Within HSE06, a Pt-for-Al substitution in α-aluminium oxide (ground-state configuration in each charge state) (remark: not checked against measurements) is found to have a formation enthalpy change ΔHf of the defect (q = +1, EF = E_VBM) at -1.5% hydrostatic volumetric strain of 162 meV, a formation enthalpy change ΔHf of the defect (q = +1, EF = E_VBM) at +1.5% hydrostatic volumetric strain of -155 meV, a formation enthalpy change of the defect in charge state +1 with -2% equibiaxial strain in the (001) plane, Fermi energy at the valence-band edge of 397 meV, a formation enthalpy change of the defect in charge state +1 with +2% equibiaxial strain in the (001) plane, Fermi energy at the valence-band edge of -180 meV, a formation energy at -1% strain under [100] uniaxial stress relative to the unstrained crystal, charge state +1, energetically most favourable orientation, Fermi level at the valence band maximum of 71 meV and a formation energy at +1% strain under [100] uniaxial stress relative to the unstrained crystal, charge state +1, energetically most favourable orientation, Fermi level at the valence band maximum of -30 meV. Within HSE06, an Y-for-Hf substitution paired with a W-for-Hf substitution in ordered Hf₀.₅Zr₀.₅O₂ (space group Pc) (chemically ordered alloy, most stable configuration at every charge state) (remark: the supercell may bias an open shell's anisotropy; not checked against measurements) is found to have a formation enthalpy change ΔHf of the defect (q = -1, EF = E_VBM) at -1.5% hydrostatic volumetric strain of 96 meV, a formation enthalpy change ΔHf of the defect (q = -1, EF = E_VBM) at +1.5% hydrostatic volumetric strain of -85 meV, a formation enthalpy change of the defect in charge state -1 with -2% equibiaxial strain in the (001) plane, Fermi energy at the valence-band edge of 140 meV, a formation enthalpy change of the defect in charge state -1 with +2% equibiaxial strain in the (001) plane, Fermi energy at the valence-band edge of -130 meV, a ΔEf (q = -1, EF = E_VBM) at -1% strain under uniaxial stress along [100] of -10 meV and a ΔEf (q = -1, EF = E_VBM) at +1% strain under uniaxial stress along [100] of 8 meV. Within HSE06, a Ge-for-Al substitution paired with a Be-for-Al substitution in wurtzite aluminum nitride (ground-state configuration in each charge state) (remark: not checked against measurements) is found to have a hydrostatic strain-induced shift in formation energy for charge state q = 0 at ΔV/V = -1.5% of -83 meV, a hydrostatic strain-induced shift in formation energy for charge state q = 0 at ΔV/V = +1.5% of 78 meV, a formation enthalpy change of the defect in charge state 0 with -2% equibiaxial strain in the (001) plane of -189 meV, a formation enthalpy change of the defect in charge state 0 with +2% equibiaxial strain in the (001) plane of 158 meV, a formation enthalpy change of the defect in charge state 0 with uniaxial loading along [100] to -1% strain, preferred orientation of -35 meV and a formation enthalpy change of the defect in charge state 0 with uniaxial loading along [100] to +1% strain, preferred orientation of 28 meV. Within HSE06, a vanadium-for-Si substitution paired with an Al-for-Si substitution in 4H-silicon carbide (space group P6₃mc) (ground-state configuration in each charge state) (remark: not checked against measurements) is found to have a hydrostatic strain-induced shift in formation energy for charge state q = 0 at ΔV/V = -1.5% of 116 meV, a hydrostatic strain-induced shift in formation energy for charge state q = 0 at ΔV/V = +1.5% of -114 meV, a formation enthalpy change of the defect in charge state 0 with -2% equibiaxial strain in the (001) plane of 332 meV, a formation enthalpy change of the defect in charge state 0 with +2% equibiaxial strain in the (001) plane of -362 meV, a formation enthalpy change of the defect in charge state 0 with uniaxial loading along [100] to -1% strain, preferred orientation of 62 meV and a formation enthalpy change of the defect in charge state 0 with uniaxial loading along [100] to +1% strain, preferred orientation of -79 meV. A Na interstitial defect paired with a C-for-Si substitution in low quartz (silicon dioxide) (ground-state configuration in each charge state) was studied in HSE06 (remark: not checked against measurements), where its formation enthalpy change ΔHf of the defect (q = +1, EF = E_VBM) at -1.5% hydrostatic volumetric strain equals -84 meV, its formation enthalpy change ΔHf of the defect (q = +1, EF = E_VBM) at +1.5% hydrostatic volumetric strain equals 100 meV, its formation enthalpy change of the defect in charge state +1 with -2% equibiaxial strain in the (001) plane, Fermi energy at the valence-band edge equals -132 meV, its formation enthalpy change of the defect in charge state +1 with +2% equibiaxial strain in the (001) plane, Fermi energy at the valence-band edge equals 238 meV, its formation energy at -1% strain under [100] uniaxial stress relative to the unstrained crystal, charge state +1, energetically most favourable orientation, Fermi level at the valence band maximum equals -76 meV and its formation energy at +1% strain under [100] uniaxial stress relative to the unstrained crystal, charge state +1, energetically most favourable orientation, Fermi level at the valence band maximum equals 29 meV. Within HSE06, a W-for-Hf substitution paired with a C-for-O substitution in monoclinic hafnium dioxide (space group P2₁/c) (ground-state configuration in each charge state) (remark: the supercell may bias an open shell's anisotropy; not checked against measurements) is found to have a formation enthalpy change ΔHf of the defect (q = -1, EF = E_VBM) at -1.5% hydrostatic volumetric strain of 68 meV, a formation enthalpy change ΔHf of the defect (q = -1, EF = E_VBM) at +1.5% hydrostatic volumetric strain of -45 meV, a formation enthalpy change of the defect in charge state -1 with -2% equibiaxial strain in the (001) plane, Fermi energy at the valence-band edge of -17 meV, a formation enthalpy change of the defect in charge state -1 with +2% equibiaxial strain in the (001) plane, Fermi energy at the valence-band edge of 28 meV, a ΔEf (q = -1, EF = E_VBM) at -1% strain under uniaxial stress along [100] of 43 meV and a ΔEf (q = -1, EF = E_VBM) at +1% strain under uniaxial stress along [100] of -40 meV.